Task: estimate the LAK on r2SCAN geometries result for an O atom (bonded to 2 In, 1 Ga and 1 Zn; 2.94 Å from the defect) at an O vacancy holding one H (charge +1; as H on metal; the missing O was bonded to 1 In, 1 Ga and 1 Zn; nearest metals Zn at 1.9 Å, Ga at 2.0 Å, In at 2.2 Å, Ga at 2.6 Å and Ga at 2.9 Å) in InGaZnO4 in the amorphous phase (remark: such values missed their lab check; a learned potential made the glass; the sign means little, as η is near 1).
Answer: nuclear quadrupole coupling constant C_Q of ¹⁷O 1.25 MHz

Q: What does r2SCAN ΔSCF give for the Hf(Si)-O(i) complex in α-quartz SiO2 (space group #154) (charge -2, atom: Si with 5 O at 1.68 to 1.75 Å, 1.4 Å from the defect) (remark: such values missed their lab check; the frozen core may make Si's shifts 10 to 20% too large)?
A: The Si 2p binding energy shift with respect to the pristine bulk is -2.51 eV, the Si 2p BE shift due to initial-state effects, relative to the perfect lattice is -2.17 eV and the final-state term of the Si 2p CLS (referenced to the defect-free bulk) is -0.34 eV.

Q: What does ωB97M-V//r2SCAN+rVV10 give for ZnEt2 adsorbed on fluorinated monoclinic HfO2(001), with 7.6 bridging F per nm² (0.95 intact molecules per nm²) (remark: not checked against measurements; one of several forms of this termination; the surface is metastable, as it has a lower form)?
A: The adsorption energy (negative if bound) is -1.31 eV.

Task: estimate the transition-state theory on rev-vdW-DF2//r2SCAN+rVV10 result for (cyclopentadienyl)tris(dimethylamido)hafnium adsorbed on a full inhibitor layer of CF3COOH (bound by CF3COOH → C2O2F3* + ½ H2; 6.3 per nm²) on Ru (0001), bare (in-plane cell area 1.57 nm²) (remark: not checked against measurements; the adsorbed precursor is ionized, so this holds only at about one per cell; with estimated vibrations).
Answer: Arrhenius activation energy for molecular desorption (250 °C) 0.65 eV, log10 of the first-order rate constant for molecular desorption in s⁻¹ at 150 °C 11.3 and log10 of the first-order rate constant for molecular desorption in s⁻¹ at 250 °C 12.8